Computed values

formula	symmetry	case	theory	remark	result
CuBe	Pm-3m	slip by [001] on (100)	r²SCAN	-	magnitude of the slip vector 2.673 Å
GaInO₄Zn	#10	silver substitutional on gallium, Ga and Zn ordered in rows, charge -1, spin 1/2, about Cs symmetry, nucleus: In with 6 O at 2.16 to 2.23 Å, 3.68 Å from the atom with the most spin	r2SCAN on HSE06 geometries	the isotropic part lacks core polarization	A_iso(¹¹⁵In) -15.7 MHz; anisotropic ¹¹⁵In hyperfine interaction constant b (A∥ = a + 2b) 0.71 MHz
CrB-type SiY	-	r2SCAN structure, axes c < a < b	LAK	-	ballistic-limit conductance per cross-sectional area, current crossing the (111) plane 0.514 ×10¹⁵ S/m²
HfO₂:(Al,Ta) in the polar Pca2₁ phase, on 6.25% and 6.25% of cation sites respectively	-	(001) film at 0% biaxial strain, one quasi-random Hf28Al2Ta2O64 cell	LDA	not checked against measurements	a lattice parameter 5.178 Å; b-axis lattice constant 4.941 Å; cell length c 4.976 Å
W(110) (clean surface)	-	reaction MoO2Cl2 → MoO2Cl* + Cl* at a full inhibitor layer of aniline (bound by aniline → C6H6N* + ½ H2; 2.0 per nm²), 1.48 nm² cell	optB88-vdW//r2SCAN+rVV10	not checked against measurements	E(adsorbed products) − E(separated reactants) -4.44 eV
bcc Li	-	averaged over orientations, single crystal with fully diffuse surfaces	PBEsol + a Boltzmann size-effect model	not checked against measurements	square-wire resistivity at 295 K and 5 nm linewidth 31.7 micro-ohm cm; square-wire resistivity at 295 K and 10 nm linewidth 21.7 micro-ohm cm; square-wire resistivity at 295 K and 20 nm linewidth 16.4 micro-ohm cm; square-wire resistivity at 295 K and 50 nm linewidth 13.1 micro-ohm cm
w-CoO(0001) with a bridging OH density of 5.7 × 10¹⁴ cm⁻² (Co native oxide model)	-	reaction O-H* + HfCl4 → O-HfCl3* + HCl at a full inhibitor layer of butanethiol (bound by BuSH + OH* → C4H9S* + H2O; 5.7 per nm²), less one molecule per cell,, 1.40 nm² cell, gas at 10 Pa	transition-state theory on r2SCAN+rVV10	not checked against measurements; from a constrained structure, not a true saddle; the top may be a constrained point on the way into the layer; with estimated vibrations	log10 of the net rate per site in s⁻¹ at 150 °C, for this reaction in the absence of competing ones -3.5; log10 of the net rate per site in s⁻¹ at 250 °C, for this reaction in the absence of competing ones -3.0; log10 of the net rate per site in s⁻¹ at 350 °C, for this reaction in the absence of competing ones -2.5
a free-standing (-101) film of 16 cation layers cut from monoclinic (P21/c) ZrO2	-	bare	r2SCAN+rVV10	not checked against measurements	bond length averaged over cation layer 1 as counted from each of the two surfaces 2.045 Å; bond length averaged over cation layer 2 as counted from each of the two surfaces 2.140 Å; bond length averaged over cation layer 3 as counted from each of the two surfaces 2.162 Å; bond length averaged over cation layer 4 as counted from each of the two surfaces 2.142 Å; bond length averaged over cation layer 5 as counted from each of the two surfaces 2.143 Å; bond length averaged over cation layer 6 as counted from each of the two surfaces 2.144 Å